First-principles data

AlN (wurtzite), Li content 8.33% and Si content 16.7% of cation sites, stress-free, one quasi-random Al36Si8Li4N48 cell by PBEsol => ε⊥(0) relative to c at fixed strain 8.67, low-frequency dielectric constant for E ∥ c, clamped cell 9.81
wurtzite AlN with Mg on 25% of the cation sites and Ti on 25% of the cation sites, stress-free, one quasi-random Al24Mg12Ti12N48 cell by r2SCAN => ε⊥(0) relative to c at fixed strain 9.87, low-frequency dielectric constant for E ∥ c, clamped cell 12.36
wurtzite Ga0.75Sc0.25N doped with 16.7% La on the cation sites, stress-free, one quasi-random Ga28Sc12La8N48 cell by r2SCAN (remark: not checked against measurements) => ε⊥(0) relative to c at fixed strain 13.91, low-frequency dielectric constant for E ∥ c, clamped cell 17.13
wurtzite GaN with Lu on 33.3% of the cation sites, (0001) film at -1% biaxial strain, one quasi-random Ga32Lu16N48 cell by r2SCAN+rVV10 (remark: not checked against measurements) => ε⊥(0) relative to c at fixed strain 10.26, low-frequency dielectric constant for E ∥ c, clamped cell 12.35
wurtzite GaN doped with 8.33% In on the cation sites, (0001) film at +2% biaxial strain, one quasi-random Ga44In4N48 cell by r2SCAN+rVV10 (remark: not checked against measurements) => ε⊥(0) relative to c at fixed strain 10.50, low-frequency dielectric constant for E ∥ c, clamped cell 11.15
wurtzite GaN with Gd on 41.7% of the cation sites, stress-free, one quasi-random Ga28Gd20N48 cell by PBEsol (remark: not checked against measurements) => ε⊥(0) relative to c at fixed strain 13.15, low-frequency dielectric constant for E ∥ c, clamped cell 15.88
wurtzite Al0.67Sc0.33N doped with 8.33% Ga on the cation sites, (0001) film at 0% biaxial strain, one quasi-random Al28Sc16Ga4N48 cell by r2SCAN+rVV10 (remark: not checked against measurements) => ε⊥(0) relative to c at fixed strain 9.58, low-frequency dielectric constant for E ∥ c, clamped cell 13.07
wurtzite AlN doped with 16.7% La on the cation sites, (0001) film at +1% biaxial strain, one quasi-random Al40La8N48 cell by r2SCAN+rVV10 (remark: not checked against measurements) => ε⊥(0) relative to c at fixed strain 11.40, low-frequency dielectric constant for E ∥ c, clamped cell 13.24
wurtzite AlN doped with 8.33% B on the cation sites, (0001) film at +2% biaxial strain, one quasi-random Al44B4N48 cell by PBEsol (remark: not checked against measurements) => ε⊥(0) relative to c at fixed strain 9.08, low-frequency dielectric constant for E ∥ c, clamped cell 10.61
AlN (wurtzite), Mg content 25% and Ta content 12.5% of cation sites, (0001) film at -2% biaxial strain, one quasi-random Al30Mg12Ta6N48 cell by PBEsol (remark: not checked against measurements) => ε⊥(0) relative to c at fixed strain 9.30, low-frequency dielectric constant for E ∥ c, clamped cell 11.35
GaN (wurtzite), Mg content 25% and Nb content 12.5% of cation sites, stress-free, one quasi-random Ga30Mg12Nb6N48 cell by r2SCAN+rVV10 (remark: not checked against measurements) => ε⊥(0) relative to c at fixed strain 10.81, low-frequency dielectric constant for E ∥ c, clamped cell 12.78
Be/O co-substituted wurtzite Al0.75Sc0.25N (8.33% of cation sites Be, 8.33% of anion sites O), stress-free, one quasi-random Al32Sc12Be4N44O4 cell by LDA => ε⊥(0) relative to c at fixed strain 9.41, low-frequency dielectric constant for E ∥ c, clamped cell 12.78
wurtzite GaN doped with 33.3% Sc on the cation sites, (0001) film at 0% biaxial strain, one quasi-random Ga32Sc16N48 cell by LDA (remark: not checked against measurements) => ε⊥(0) relative to c at fixed strain 10.95, low-frequency dielectric constant for E ∥ c, clamped cell 13.53
GaN (wurtzite), Ca content 25% and Ta content 12.5% of cation sites, stress-free, one quasi-random Ga30Ca12Ta6N48 cell by HSE06 (remark: not checked against measurements) => ε⊥(0) relative to c at fixed strain 11.60, low-frequency dielectric constant for E ∥ c, clamped cell 14.89
wurtzite GaN doped with 8.33% B on the cation sites, (0001) film at -3% biaxial strain, one quasi-random Ga44B4N48 cell by r2SCAN+rVV10 (remark: not checked against measurements) => ε⊥(0) relative to c at fixed strain 8.95, low-frequency dielectric constant for E ∥ c, clamped cell 10.88
wurtzite Al0.67Sc0.33N with Gd on 8.33% of the cation sites, stress-free, one quasi-random Al28Sc16Gd4N48 cell by PBEsol => ε⊥(0) relative to c at fixed strain 10.80, low-frequency dielectric constant for E ∥ c, clamped cell 14.98
wurtzite GaN with Sc on 66.7% of the cation sites, stress-free, one quasi-random Sc32Ga16N48 cell by HSE06 (remark: not checked against measurements) => ε⊥(0) relative to c at fixed strain 11.54, low-frequency dielectric constant for E ∥ c, clamped cell 35.68
wurtzite Ga0.75Sc0.25N doped with 8.33% Lu on the cation sites, stress-free, one quasi-random Ga32Sc12Lu4N48 cell by r2SCAN (remark: not checked against measurements) => ε⊥(0) relative to c at fixed strain 10.70, low-frequency dielectric constant for E ∥ c, clamped cell 13.51
AlN (wurtzite), Li content 2.08% and Ti content 4.17% of cation sites, stress-free, one quasi-random Al45Ti2LiN48 cell by r2SCAN+rVV10 => ε⊥(0) relative to c at fixed strain 8.17, low-frequency dielectric constant for E ∥ c, clamped cell 9.90
AlN (wurtzite), Mg content 12.5% and Hf content 12.5% of cation sites, stress-free, one quasi-random Al36Mg6Hf6N48 cell by r2SCAN => ε⊥(0) relative to c at fixed strain 8.63, low-frequency dielectric constant for E ∥ c, clamped cell 11.93
wurtzite AlN with Zn on 4.17% of the cation sites and Sn on 4.17% of the cation sites, stress-free, one quasi-random Al44Zn2Sn2N48 cell by LDA => ε⊥(0) relative to c at fixed strain 8.37, low-frequency dielectric constant for E ∥ c, clamped cell 9.90
Al0.75Sc0.25N in the wurtzite structure with 4.17% of its cations and 4.17% of its nitrogen atoms removed to form compensating vacancies, stress-free, one quasi-random Al34Sc12N46 cell by r2SCAN => ε⊥(0) relative to c at fixed strain 9.10, low-frequency dielectric constant for E ∥ c, clamped cell 14.69
wurtzite GaN with Y on 16.7% of the cation sites, (0001) film at -1% biaxial strain, one quasi-random Ga40Y8N48 cell by LDA (remark: not checked against measurements) => ε⊥(0) relative to c at fixed strain 10.67, low-frequency dielectric constant for E ∥ c, clamped cell 12.43
wurtzite Al0.83Sc0.17N:O with 12.5% anion-site substitution and 4.17% of cation sites vacant for charge compensation, stress-free, one quasi-random Al38Sc8N42O6 cell by LDA => ε⊥(0) relative to c at fixed strain 8.54, low-frequency dielectric constant for E ∥ c, clamped cell 13.37